First-principles data

crystal & symmetry & system & method & specific surface energy [J m-2] \\
\hline
(110) chalcopyrite CuInSe$_2$ surface & I-42d, No. 122 & 8.1 Å film & DFT-r2SCAN & 0.42 \\
wurtzite BP & P63mc & (10-10) surface, 5.5 Å film & DFT-PBEsol & 1.63 \\
(0001) Sc$_2$O$_3$ surface & R-3c, No. 167 & 4.8 Å film & PET-OMat-S+D3(BJ) (machine-learned potential) & 1.75 \\
(001) B1 SrO surface & - & 15.6 Å film & rigid-ion Morse (force field) & 0.59 \\